Simulation summary

formula & system & method & remark & result \\
\hline
α-cristobalite SiO2(101) with 4.9 single silanols per nm² & C atom (in a molecule with no bond to the surface; bonded to H, O and C) of intact adsorbed benzaldehyde, coverage 0.61 per nm² & r2SCAN on r2SCAN+rVV10 geometries & - & Bader charge of C (ground state) 0.94 e \\
Ru(0001) slab with an ordered (2×2) overlayer of O adatoms in threefold hcp positions (¼ monolayer) & C atom (bonded to 2 H and 2 C; one of 2 alike) of intact adsorbed BuSH, surface concentration Γ = 0.99 nm⁻² & r2SCAN on r2SCAN+rVV10 geometries & the hole is probably overscreened in this small cell & Bader charge of C (with the core hole, counting its charge) -1.08 e; adsorbate's gain of Bader electrons with the core hole (which overstates the charge transfer) 0.34 \\